DFT results

We ran r²SCAN on A15 IrMo₃ and found that its formation energy per atom is -0.10 eV per atom.